Calculated properties

With PBEsol, we obtain for CdSnCl6 (space group P312) a lowest ω_opt(Γ) (< 0 if imaginary) of 45.85 1/cm, an average high-frequency dielectric constant of 4.254 and a long-wavelength refractive index n_∞ averaged over polarisation directions of 2.062. With PBEsol, we obtain for La4Ge2SSe (space group Cmmm) a lowest ω_opt(Γ) (< 0 if imaginary) of 76.88 1/cm.